Computed values

compound & space group & case & method & result \\
\hline
CaTe & P63/mmc & +1.5% uniaxial strain along [1-100], other dimensions held & DFT-LDA & energy relative to the unstrained cell 1.485 meV/atom; uniaxial stress, positive in tension 1.060 GPa \\
Sr$_{3}$Ti$_{2}$SnO$_{9}$ (strontium titanium tin oxide) & P-3m1, #164 & -3.6% uniaxial deformation along [11-20], cell otherwise fixed & r2SCAN+rVV10 & energy relative to the unstrained cell 17.99 meV/atom; uniaxial stress, positive in tension -13.49 GPa \\
CdZn4SeTe4 & R3m & +1.2% biaxial strain in the (10-10) plane & PET-MAD-S 1.6 (machine-learned potential) & energy relative to the unstrained cell 2.176 meV/atom; mean in-plane stress, positive in tension 1.010 GPa \\
ordered ZnS$_{0.5}$Te$_{0.5}$ & P3m1, #156 & (11-20) plane strained biaxially by +2.4% & Stillinger-Weber (force field) & energy relative to the unstrained cell 11.99 meV/atom; mean in-plane stress, positive in tension 3.178 GPa \\
ordered Mg$_{0.5}$Zn$_{0.5}$O & Cmmm, #65 & (001) plane strained biaxially by +0.5% & PBEsol+D3(BJ)+U & energy relative to the unstrained cell 0.140 meV/atom; mean in-plane stress, positive in tension 0.645 GPa \\
ordered Ge$_{0.75}$Si$_{0.25}$ & R3m, #160 & (0001) plane strained biaxially by -1% & r2SCAN meta-GGA & energy relative to the unstrained cell 2.963 meV/atom; mean in-plane stress, positive in tension -2.028 GPa \\
Rb$_{2}$NaInI$_{4}$ (rubidium sodium indium iodide) & P2/m, #10 & (100) plane strained biaxially by +1.5% & r2SCAN meta-GGA & energy relative to the unstrained cell 0.949 meV/atom; mean in-plane stress, positive in tension 0.225 GPa \\
Ge1 Rb2 Se4 Zn1 & I-42m, #121 & (100) plane strained biaxially by -1% & r2SCAN meta-GGA & energy relative to the unstrained cell 1.187 meV/atom; mean in-plane stress, positive in tension -0.677 GPa \\